DFT results

HSE06 on r2SCAN geometries predicts that a Ga atom (bonded to 4 O; 2.60 Å from the defect) at interstitial H (charge -1; as a hydroxyl; nearest metals Zn at 2.2 Å, Ga at 2.4 Å, Ga at 2.6 Å, In at 2.7 Å and Ga at 3.1 Å) in amorphous InGaZnO4 (remark: such values missed their lab check; a learned potential made the glass; the structure isn't a minimum in HSE06; metals trap two of the electrons, and in HSE06 such forms are almost never as stable as charge +1; includes a lasting rearrangement of the glass) has a quadrupole coupling C_Q of ⁷¹Ga of -11.2 MHz.